DFT results

fluorinated (-111) facet of m-ZrO2 carrying 18.0 F per square nanometre, reaction Zr* + F* + Si(CH3)3(OCH3)(g) → Zr(OCH3)* + SiF(CH3)3(g) at a top Zr atom (originally bonded to 6 F; already out on the surface, 6.4 Å from its lattice site), rebuilt surface, 1.33 nm² simulation cell | RPBE//r2SCAN+rVV10 (remark: not checked against measurements; includes a rearrangement of the surface; the surface has many rebuilt forms, and lower ones may exist; the surface is metastable, as it has a lower form) | reaction energy of the ligand's uptake 1.89 eV